HfO2(-111) (monoclinic, hydroxylated, 2.3 terminal OH nm⁻² + 2.3 bridging OH nm⁻²), surface O atom (bonded to 2 Hf, and to Hf of the adsorbate; 0.6 Å below the adsorbate-free surface's top heavy atom) beside the adsorbed product of the step O-HfBr3* + H2O → O-HfBr2(OH)* + HBr (earlier: HfBr4 binds at O-H and loses Br as HBr), at a coverage of 0.76/nm² by r2SCAN ΔSCF on r2SCAN+rVV10 geometries (remark: its lab check passed, but had no case like this; the product may have lower forms) => EB(O 1s) (adsorbate-free surface E_vac = 0, calibrated to one experimental line) 535.33 eV, oxygen 1s core-electron binding energy shift (ΔCEBE) from the same level in the substrate 0.12 eV, O 1s initial-state shift vs. the substrate line 0.05 eV, final-state component of the O 1s CLS (referenced to the substrate line) 0.07 eV
NH2/NH-terminated amorphous Si3N4 after structural rearrangement, recoil ejection of NH2 from the surface, whole NH2 group kicked along the outward surface normal, 1 N–Si bond to the surface, group's N atom 0.75 Å below the topmost atom, 1.16 nm² cell, 0 K by r2SCAN (remark: not checked against measurements; a learned potential made the glass) => energy required to fully detach neutral NH2 without re-optimisation of either fragment 4.96 eV
amorphous ternary oxide containing indium and zinc in a mole ratio of 1 to 3, defect-free by LAK ΔSCF on r2SCAN geometries (remark: such values missed their lab check; a learned potential made the glass) => change in the mean binding-energy difference O 1s less Zn 2p (relative to crystalline ZnO, highest of 4 quenched samples) -0.44 eV, 1 × standard deviation of the change in the average binding-energy difference, O 1s minus Zn 2p, over 4 melt-quenched models 0.07 eV
TiN(001)/m-HfO2(010)/TiN(001) (+7.5 O/nm²), O atom (bonded to 2 Ti at 1.73 to 2.19 Å and 1 Hf at 2.10 Å; 3.0 Å from the defect's centre; 2.1 Å into the monoclinic HfO2(010) from the electrode's outer plane) at Al on Hf's site (3.4 Å into the monoclinic HfO2(010) from the electrode's outer plane) in a stack by PBEsol ΔSCF on r2SCAN geometries (remark: atoms' shifts narrowly missed their lab check; one small model of the interface; the oxide's binding energies are probably too high) => XPS binding energy of O 1s with respect to the Fermi level, calibrated to a single experimental line 529.94 eV
amorphous SiO2 with 4.1 OH per nm², reaction [C4H10O3P]* + Ru(tmm)(CO)3 → [C4H10O3P]Ru(tmm)(CO)2* + CO (Ru(tmm)(CO)3 = tricarbonyl(trimethylenemethane)ruthenium) at a full inhibitor layer of butylphosphonic acid (bound by BuPO3H2 + OH* → PC4H10O3* + H2O; 3.4 per nm²), 1.45 nm² cell, gas at 10 Pa by transition-state theory on rev-vdW-DF2//r2SCAN+rVV10 (remark: not checked against measurements; an unconfirmed saddle; one patch of a glass that a learned potential made; the slab has a lower form; with estimated vibrations) => log10 of the site-normalised net rate (s⁻¹) at 150 °C, parallel reactions not considered -18.1, log10 of the site-normalised net rate (s⁻¹) at 250 °C, parallel reactions not considered -15.0, log10 of the site-normalised net rate (s⁻¹) at 350 °C, parallel reactions not considered -12.9
amorphous In-Ga-Zn oxide (In:Ga:Zn = 1:4:1), In atom (bonded to 5 O at 2.03 to 2.27 Å) (the higher in coupling of 2 such), defect-free, quenched sample 2 by LAK on r2SCAN geometries (remark: such values missed their lab check, which had only other elements; a learned potential made the glass) => ¹¹⁵In NMR quadrupolar coupling parameter C_Q -264 MHz
Ru(CO)4 adspecies on the Al termination of RuAl(100) by optB88-vdW//rev-vdW-DF2 (remark: the same calculation in rev-vdW-DF2 missed its lab check on binding energies) => ΔG of adsorption at 200 °C and a pressure of 10 Pa, harmonic adsorbate model -1.75 eV, ΔG of adsorption at 300 °C and a pressure of 10 Pa, harmonic adsorbate model -1.48 eV, ΔG of adsorption at 400 °C and a pressure of 10 Pa, harmonic adsorbate model -1.20 eV
ZrN (space group Fm-3m), coherent twin boundary through the anions on (111) by r2SCAN (remark: not checked against measurements) => fault energy per unit area 1022 mJ/m²
polar orthorhombic (Pca21) ZrO2 with Ce on 6.25% of the cation sites, film orientation (111), biaxial strain 0%, one Zr30Ce2O64 SQS, switching path: uniform, via tetragonal by r2SCAN+rVV10 (remark: this method missed its lab check; real films switch at far lower fields) => intrinsic coercive field for forward switching, from the steepest slope of the energy path 8.7 MV/cm, ideal coercive field from the steepest point of the switching energy profile, backward 8.6 MV/cm
Ru substituting for Al at the Σ3 (112)[1-10] symmetric tilt grain boundary in CsCl-type NiAl, 4.98 solute atoms per nm² by r2SCAN (remark: a lower, rearranged form isn't counted; the solute changed the boundary's structure) => minimum Ru–Al separation 2.45 Å, minimum Ru–Ni separation 2.47 Å, Bader charge of the Ru solute -1.65 e, normal expansion relative to the clean grain boundary -0.01 Å
clean Ru(0001) surface, C atom (in C2H6Al; bonded to 3 H and Al) of the adsorbed product of the step AlMe3 → AlMe2* + Me*, at a coverage of 0.99/nm² by r2SCAN ΔSCF on r2SCAN+rVV10 geometries (remark: not checked against measurements; the product may have lower forms) => ΔBE(C 1s) vs. C bonded to 3 H and Al in AlMe3(g) (adsorbate-free surface work function added) -1.02 eV, initial-state part of the C 1s shift (relative to C bonded to 3 H and Al in gaseous AlMe3, after adding the adsorbate-free surface's work function) 0.93 eV, final-state (screening) part of the C 1s shift (relative to C bonded to 3 H and Al in gaseous AlMe3, after adding the adsorbate-free surface's work function) -1.95 eV
Si at the W Σ3 (111) symmetric tilt GB with [1-10] tilt axis (bcc), most stable solute configuration, Γ = 1/0.70 atoms/nm² by r2SCAN => minimum Si-W distance from the solute 2.29 Å, Bader charge of the Si solute -0.08 e, volume of the Voronoi polyhedron around the Si solute 13.7 Å³
clean Cu(111) surface, reaction Hf(MeCp)2Me(OMe) → Hf(MeCp)2(OMe)* + Me* (Hf(MeCp)2Me(OMe) = methoxo(methyl)bis(methylcyclopentadienyl)hafnium) at a full inhibitor layer of butylphosphonic acid (bound by BuPO3H2 → PC4H10O3* + ½ H2; 5.4 per nm²), supercell area 1.48 nm², p_gas = 10 Pa by transition-state theory on rev-vdW-DF2//r2SCAN+rVV10 (remark: not checked against measurements; a surface atom is drawn up, over an unknown barrier; from a constrained structure, not a true saddle; the inhibitors move aside, over an unknown barrier; the top may be a constrained point on the way into the layer; with estimated vibrations) => Arrhenius activation energy Ea with the adsorbed state as initial state, T = 250 °C 3.00 eV, log10 of the first-order rate constant for reaction of the adsorbed species, in s⁻¹, at 250 °C -16.2, log₁₀ of the forward reaction rate per surface site (s⁻¹) at 250 °C, back reaction ignored -27.1
an isolated pair of neutral S and Au atoms, lowest electronic state found, classical scattering by the repulsive part of the potential, by centre-of-mass energy by scalar-relativistic ωB97M-V (remark: not checked against measurements) => σMT(E = 100 eV) 4.08 Å², σMT(E = 300 eV) 2.60 Å², σMT(E = 1000 eV) 1.42 Å², σMT(E = 3000 eV) 0.722 Å²
product complex of the gas-phase reaction Hf(CH3O)3Cp + Si(OH)2(OSiH3)2 → Hf(OSi(OH)(OSiH3)2)(CH3O)2Cp + CH3OH, singlet; second reactant: a molecular model of a geminal silanol; surface modeled: silica by PW6B95-D3(BJ)//ωB97X-D3(BJ) (remark: not checked against measurements) => 298 K enthalpy referenced to the isolated reactants -89.0 kJ mol⁻¹
SiMe3(NMe2) adsorbed on Si(111), with one H on each top Si atom, molecular adsorbate, areal density 0.87 nm⁻² by r2SCAN+rVV10 => shortest nonbonded distance from N of the adsorbed species to H of the substrate surface 2.38 Å
model 2 of the SiO2/Si(001) interface, Si dangling bond (backed by three Si, a model of the Pb1 centre) near the interface, 1.1 Å into the Si from interface 2, total charge 0, reaction: Si-H → H in one of that atom's back bonds by r2SCAN (remark: one path at one site in one model; the bonds that change differ from those named; an end point may not be fully relaxed; more than one step, with one saddle converged; the path dips below its end; only H's modes are counted; the same calculation in HSE06 missed its lab check) => ΔZPE of the forward barrier for H -0.059 eV, change in forward barrier height due to zero-point energy, deuterated -0.042 eV, ZPE(transition state) − ZPE(final state) for hydrogen -0.047 eV, zero-point vibrational energy correction to the reverse activation barrier, deuterium isotope -0.033 eV, reaction-energy shift from zero-point motion for ¹H -0.013 eV, ΔE_ZPE (reaction, D) -0.009 eV
Co_2 cluster on the bare TiN(111) surface with Ti as the outermost layer, most stable flat-lying geometry by PBEsol (remark: includes a change of the slab's own moment; the slab's magnetism may be an artefact; its magnetic state differs between methods) => d_min(Co-Co) in the cluster 2.67 Å, nearest-neighbour distance to surface Ti 2.28 Å, Σq_Bader over the cluster atoms -1.63 e, net spin magnetisation of the cluster by Hirshfeld partitioning 0.2 Bohr magnetons, cluster–support adhesion energy, E_adh (gas-phase cluster fixed in the adsorbed geometry as reference, positive for binding) 8.77 eV
tantalum–osmium neutral-atom pair in isolation, for the lowest-energy unrestricted determinant found by scalar-relativistic r2SCAN => expectation value of S² at a separation of 0.45 Å 0.75, expectation value of S² at a separation of 0.5 Å 0.75, expectation value of S² at a separation of 0.6 Å 1.76, expectation value of S² at a separation of 0.7 Å 3.75, expectation value of S² at a separation of 0.8 Å 3.75, expectation value of S² at a separation of 0.9 Å 3.75
wurtzite Ga0.75Sc0.25N with 16.7% La on the cation sublattice, fully relaxed Ga28Sc12La8N48 supercell, one special quasi-random structure by HSE06 (remark: not checked against measurements) => a-axis lattice constant 3.420 Å, c lattice parameter 5.326 Å
titanium disilicide (TiSi2) (space group Fddd, no. 70), freestanding 0.75-nm-diameter nanowire oriented along the [100] direction, crystal axes a, b, c in increasing length, each repeating unit containing 15 atoms as Ti5Si10, conduction along the wire length at 300 K by RPBE on rescaled r2SCAN geometries (remark: not checked against measurements; partly reconstructed from the ideal cut) => ballistic conductance 1.98 G₀, ballistic conductance normalised to cross-sectional area 0.342 ×10¹⁵ S/m², conductance per unit cross section relative to bulk in the ballistic limit 0.517, relative conductivity σ/σ_bulk (constant-τ approximation, same τ for both) 0.245
the aqueous cleavage of the Ge-Ge bond of GeH(GeH3)(OH)-GeH3 (a cluster model of germanium) by water, 3 further explicit waters, in pure water, an alternative to the lowest path found, direct path with no adduct by PBE0-D3(BJ)/SMD//B3LYP-D4 (remark: this method missed its lab check; the vibrations don't confirm a saddle; ωB97M-V's barriers for Ge and SiGe are far above those from measured etch rates) => ΔG‡(25 °C, largest rise from reactants or any earlier minimum) 140.7 kJ mol⁻¹
aqueous-phase reaction of H3PO4 with the cyclic silicon nitride cluster Si(NH2)2NH(SiH2NH) that breaks the Si–N bond of Si(NH2)2-NH, 3 additional explicit H₂O, etchant at 1 mol L⁻¹, associative reaction path by PBE0-D3(BJ)/SMD//B3LYP-D4 (remark: this method missed its lab check; ωB97M-V's Si-N barriers are far below those from measured etch rates) => ΔG‡(25 °C, largest rise from reactants or any earlier minimum) 18.6 kJ mol⁻¹, decadic logarithm of the Eyring–Polanyi rate per bond in s⁻¹ at 25 °C with etchant at 1 mol dm⁻³ 9.5
Si2H6 on the unhydroxylated, clean rutile SnO2(110) slab, molecular adsorbate, areal density 0.78 nm⁻² by ωB97M-V//r2SCAN+rVV10 (remark: not checked against measurements; depends on the slab's thickness; at best metastable, as a reacted form is lower in r2SCAN+rVV10) => adsorption energy E_ads (negative = exothermic) -1.01 eV
an adatom of Y on free-standing monolayer 2H-MoTe2 by rev-vdW-DF2 (remark: not checked against measurements) => binding energy of the free neutral atom to the sheet (positive if bound) 1.90 eV
InGaZnO4 in a low-density amorphous state at 5.53 g/cm³, O atom (neighbours Ga at 1.88 Å (which has 4 O), Ga at 1.91 Å (4 O), Zn at 2.06 Å (4 O), Zn at 2.40 Å (4 O); 2.29 Å from the defect) at an O vacancy (charge 0; the missing O was bonded to 1 In, 1 Ga and 1 Zn; nearest metals Zn at 2.2 Å, In at 2.2 Å, Ga at 2.6 Å, Zn at 3.2 Å and Zn at 3.3 Å) by r2SCAN (remark: not checked against measurements; a learned potential made the glass; it may ionize in a larger cell; with the core hole its sign may differ) => initial-state O 1s core-level binding energy shift relative to the O average in the defect-free film 1.40 eV, O 1s BE shift (initial state only, same atom, defective minus pristine) 0.87 eV
amorphous Si2N2O with 1.7 NH2, 3.4 OH and 3.4 NH per nm², etch step (*NH)(*O)SiF2 + H2O(g) → (*NH)SiF2(OH) + *OH (H2O breaking the Si-O back bond; once the site has reacted with 1 HF), at the Si that starts bonded to F at 1.58, F at 1.60, O at 1.62 and N at 1.68 Å, whose 1.62 Å bond breaks, 1.18 nm² cell by r2SCAN+rVV10 (remark: its edge-sharing tetrahedra may be unusually reactive; one patch of a glass that a learned potential made; one site of one small amorphous model; the surface is metastable, as it has a lower form) => dipole change Δμ per cell along the outward surface normal (adsorbed-product state minus starting surface) -0.18 e Å
CH3NCCH2 adsorbed on Si-terminated NiSi2(111) by RPBE//rev-vdW-DF2 (remark: the same calculation in rev-vdW-DF2 missed its lab check on binding energies) => ΔG of adsorption at 200 °C and a pressure of 10 Pa, harmonic adsorbate model 0.37 eV, ΔG of adsorption at 300 °C and a pressure of 10 Pa, harmonic adsorbate model 0.66 eV, ΔG of adsorption at 400 °C and a pressure of 10 Pa, harmonic adsorbate model 0.96 eV
hydroxylated α-Al2O3(0001) surface (15.3 bridging OH nm⁻²), reaction O-H* + O-SiCl3* → (O)2SiCl2* + HCl (later ligand exchange; following O-H* + SiCl4 → O-SiCl3* + HCl; the grafted Si is bonded to one O of the surface), 1.37 nm² supercell by transition-state theory on rev-vdW-DF2//r2SCAN+rVV10 (remark: r2SCAN+rVV10 missed its lab check on barriers; the products lie above the transition state) => common logarithm of the reaction rate constant over the barrier (s⁻¹) at T = 100 °C 5.7, common logarithm of the reaction rate constant over the barrier (s⁻¹) at T = 200 °C 7.0, common logarithm of the reaction rate constant over the barrier (s⁻¹) at T = 300 °C 7.8, common logarithm of the reaction rate constant over the barrier (s⁻¹) at T = 400 °C 8.4
Si DB with Si_2O backbonding near the HfO2/Si(001) interface, 0.4 Å into the Si from interface 1, the upper (001) face of Si against HfO2, total charge +1, reaction: Si-H + H on an anion → bare Si + H2 by HSE06 (remark: one path at one site in one model; the end was held apart, and is no minimum; this method missed its lab check) => reaction energy, ΔE 2.34 eV
aqueous reaction H3PO4 + Al(OH)2(NHAl(OH)2(H2O))(H2O) → P(O)(OH)2(OAl(OH)2(H2O)) + Al(OH)2(NH2)(H2O), in pure water, 1 M undissociated molecules, continuum solvation only by ωB97M-V/C-PCM//B3LYP-D4 (remark: checked against only a few measurements) => ΔG at 25 °C -72.9 kJ mol⁻¹
one Rh atom on free-standing monolayer h-BN with a single B vacancy, at 6% biaxial tension, where it lands, in a periodic sheet of 71 atoms by r2SCAN+rVV10 => HOMO energy relative to the vacuum level on the atom's side -5.50 eV, absolute LUMO level on the vacuum scale, atom side -3.49 eV